Calculated properties

Calculations on a 5-layer stack of InSe in AbbA BccB AbbA BccB AbbA stacking (stacking written from the bottom layer up, anion sites capitalized) with r2SCAN+rVV10 (remark: not checked against measurements) yield a valence band edge Ev relative to the upper vacuum level (at fractional position 0.07 along the line from Γ to K) of -5.674 eV, a proportion of the valence-band-edge state localised in layer 1 from the bottom of 10 %, a proportion of the valence-band-edge state localised in layer 2 from the bottom of 24 %, a proportion of the valence-band-edge state localised in layer 3 from the bottom of 32 %, a proportion of the valence-band-edge state localised in layer 4 from the bottom of 24 % and a proportion of the valence-band-edge state localised in layer 5 from the bottom of 10 %.
With DFT-LDA, we obtain for a 3-layer stack of WSe2 in AbA BcB CaC stacking (sites lettered from the bottom, anions in capitals) (remark: not checked against measurements) a valence band edge referenced to the upper vacuum level of -5.177 eV and a CBM energy referenced to the top-surface vacuum level of -4.082 eV.
Calculations on a 4-layer stack of BN in Ab Ca Bc Cb stacking (stacking written from the bottom layer up, anion sites capitalized) with optB86b-vdW (remark: not checked against measurements) yield a valence band edge referenced to the upper vacuum level of -6.008 eV and a CBM energy referenced to the top-surface vacuum level of -1.823 eV.
Calculations on a 5-layer stack of WS2 in AbA CaC BcB CaC AcA stacking (stacking written from the bottom layer up, anion sites capitalized) with rev-vdW-DF2 with spin-orbit coupling (remark: not checked against measurements) yield an absolute Γ-point VBM position (referenced to the vacuum above) of -5.369 eV, a proportion of the valence-band-edge state localised in layer 1 from the bottom of 10 %, a proportion of the valence-band-edge state localised in layer 2 from the bottom of 32 %, a proportion of the valence-band-edge state localised in layer 3 from the bottom of 31 %, a proportion of the valence-band-edge state localised in layer 4 from the bottom of 22 % and a proportion of the valence-band-edge state localised in layer 5 from the bottom of 5 %.
With rev-vdW-DF2 with spin-orbit coupling, we obtain for 4-layer MoSe2 with AbA BcB CaC BcB stacking (stacking written from the bottom layer up, anion sites capitalized) (remark: not checked against measurements) an absolute Γ-point VBM position (referenced to the vacuum above) of -5.196 eV, a proportion of the valence-band-edge state localised in layer 1 from the bottom of 5 %, a proportion of the valence-band-edge state localised in layer 2 from the bottom of 32 %, a proportion of the valence-band-edge state localised in layer 3 from the bottom of 50 %, a proportion of the valence-band-edge state localised in layer 4 from the bottom of 13 % and an E_CBM(0.56 Γ→K) − E_vac (top side) of -4.283 eV.
With r2SCAN+rVV10, we obtain for a bilayer of α-In2Se3 (fourfold side down) on α-In2Se3 (fourfold side up) in AcBbA BcCaB stacking (at +4% biaxial strain, sites lettered from the bottom, anions in capitals) (remark: not checked against measurements) a VBM energy at 0.41 of the Γ→M path referenced to the vacuum level above of -6.852 eV, a proportion of the valence-band-edge state localised in layer 1 from the bottom of 98 %, a proportion of the valence-band-edge state localised in layer 2 from the bottom of 2 %, a zone-center conduction-band minimum (CBM) measured from the upper-surface vacuum level of -6.100 eV, a layer 1 contribution to the CBM (layers counted from the bottom) of 45 % and a layer 2 contribution to the CBM (layers counted from the bottom) of 55 %.
With optB86b-vdW, we obtain for a 6-layer stack of H-MoTe2 in AbA BcB CaC AbA BcB CaC stacking (stacking written from the bottom layer up, anion sites capitalized) (remark: not checked against measurements) a valence band edge referenced to the upper vacuum level of -5.031 eV and a CBM energy referenced to the top-surface vacuum level of -4.310 eV.
With optB86b-vdW, we obtain for a vdW stack of 4 MoS2 monolayers in an AbA/BcB/CbC/AcA arrangement (stacking written from the bottom layer up, anion sites capitalized) (remark: not checked against measurements) a valence band edge referenced to the upper vacuum level of -5.482 eV and a CBM energy referenced to the top-surface vacuum level of -4.462 eV.
With PBEsol with spin-orbit coupling, we obtain for monolayer GeSe (SnS type) (+4% zigzag strain, transverse lattice parameter fixed, optimized from a polar starting geometry) (remark: not checked against measurements; another form is lower than the polar one) a valence band edge Ev relative to the upper vacuum level (at fractional position 0.75 along the line from Γ to Y) of -4.707 eV and a conduction band minimum relative to the vacuum above (at 0.80 of the way from Γ to X) of -3.716 eV.
With optB86b-vdW, we obtain for the AbbA BcA stacking configuration of the parallel ZrS2-on-GaSe bilayer (stacking order: bottom → top, anions: uppercase, in-plane lattices: strained to match) (remark: not checked against measurements) a valence band edge referenced to the upper vacuum level of -6.017 eV and a CBM energy referenced to the top-surface vacuum level of -5.393 eV.
Calculations on an α-In2Se3-type monolayer of In2S3 (at +1% biaxial strain, relaxed from a polar start, fourfold metal below and sixfold above) with r2SCAN+rVV10 (remark: not checked against measurements) yield a VBM energy at 0.29 of the Γ→M path referenced to the vacuum level above of -7.449 eV and a zone-center conduction-band minimum (CBM) measured from the upper-surface vacuum level of -5.873 eV.
With r2SCAN+rVV10, we obtain for bilayer MoSe2 (bottom)/WSSe (top, Se-W-S going up) with stacking sequence AbA CaC (stacking order: bottom → top, anions: uppercase, in-plane lattices: strained to match) (remark: not checked against measurements) an absolute Γ-point VBM position (referenced to the vacuum above) of -5.844 eV, a proportion of the valence-band-edge state localised in layer 1 from the bottom of 17 %, a proportion of the valence-band-edge state localised in layer 2 from the bottom of 83 %, an E_CBM(0.55 Γ→K) − E_vac (top side) of -4.502 eV, a layer 1 contribution to the CBM (layers counted from the bottom) of 83 % and a layer 2 contribution to the CBM (layers counted from the bottom) of 17 %.
With rev-vdW-DF2 with spin-orbit coupling, we obtain for a stack of MoSe2, WSe2 and WSe2 (bottom to top) in AbA CaC BcB stacking (stacking order: bottom → top, anions: uppercase, in-plane lattices: strained to match) (remark: not checked against measurements) a VBM at K relative to the vacuum level above of -5.043 eV, a proportion of the valence-band-edge state localised in layer 1 from the bottom of 0.00 %, a proportion of the valence-band-edge state localised in layer 2 from the bottom of 99 %, a proportion of the valence-band-edge state localised in layer 3 from the bottom of 1 %, an E_CBM(0.56 Γ→K) − E_vac (top side) of -4.051 eV and a layer 1 contribution to the CBM (layers counted from the bottom) of 31 %.
Calculations on a bilayer of α-In2Se3-type Ga2S3 (fourfold side down) in AbBcA CbBaC stacking (stacking written from the bottom layer up, anion sites capitalized) with rev-vdW-DF2 with spin-orbit coupling (remark: not checked against measurements) yield a VBM energy at 0.31 of the Γ→M path referenced to the vacuum level above of -6.957 eV, a proportion of the valence-band-edge state localised in layer 1 from the bottom of 0.00 %, a proportion of the valence-band-edge state localised in layer 2 from the bottom of 100 %, a zone-center conduction-band minimum (CBM) measured from the upper-surface vacuum level of -6.646 eV, a layer 1 contribution to the CBM (layers counted from the bottom) of 97 % and a layer 2 contribution to the CBM (layers counted from the bottom) of 3 %.
Calculations on an antiparallel bilayer of ZrS2 on H-MoTe2 in AbA CbA stacking (stacking order: bottom → top, anions: uppercase, in-plane lattices: strained to match) with rev-vdW-DF2 with spin-orbit coupling (remark: not checked against measurements; rough, as the gap is nearly or fully closed) yield a VBM at K relative to the vacuum level above of -5.545 eV, a proportion of the valence-band-edge state localised in layer 1 from the bottom of 99 %, a proportion of the valence-band-edge state localised in layer 2 from the bottom of 1 %, a conduction band minimum at M relative to the top vacuum level of -5.613 eV, a layer 1 contribution to the CBM (layers counted from the bottom) of 6 % and a layer 2 contribution to the CBM (layers counted from the bottom) of 94 %.